Calculated properties

Compound  System  Theory  Remark  Energy of molecular adsorption, with negative values meaning bound [eV]
methylated amorphous SiO2 with 2.8 × 10¹⁴ Si-CH3/cm² and 1.4 × 10¹⁴ OH/cm² (SiOCH model)  methylsilane adsorbed, in-plane cell area 1.45 nm²  rev-vdW-DF2//r²SCAN+rVV10  not checked against measurements; one patch of a glass that a learned potential made; the slab may have a lower form  -0.42
clean W(110) surface  H2 adsorbed on a full inhibitor layer of butanal (bound by butanal → C4H7O* + ½ H2; 4.0 per nm²), in-plane cell area 1.48 nm²  optB88-vdW//r²SCAN+rVV10  r2SCAN+rVV10 missed its lab check on layers' densities and losses  -0.07
NH2/NH-terminated amorphous Si3N4 (4.3 NH2/nm², 4.3 NH/nm²)  tetrakis(dimethylamido)hafnium adsorbed on a full inhibitor layer of HCOOH (bound by HCOOH + NH2* → CHO2* + NH3; 4.3 per nm²), in-plane cell area 1.16 nm²  HSE06-D3(BJ)//r²SCAN+rVV10  not checked against measurements; one patch of a glass that a learned potential made; the slab has a lower form  -1.01
clean Ru(0001) surface  (cyclopentadienyl)tris(dimethylamido)hafnium adsorbed on a full inhibitor layer of iodoethane (bound by EtI → C2H4* + I* + ½ H2; 2.5 per nm²), less one molecule per cell,, in-plane cell area 1.57 nm²  r²SCAN+rVV10  not checked against measurements  -2.15
amorphous Al2O3 with 7.2 OH/nm²  SiH3Cl adsorbed, in-plane cell area 1.11 nm²  r²SCAN+rVV10  not checked against measurements; includes a surface proton's move; one patch of a glass that a learned potential made; the slab has a lower form  -1.06
bare Mo(110)  tricarbonyl(trimethylenemethane)ruthenium adsorbed on a full inhibitor layer of pyridine (bound by pyridine → C5H4N* + ½ H2; 4.6 per nm²), 1.54 nm² cell  r²SCAN+rVV10  not checked against measurements  -0.50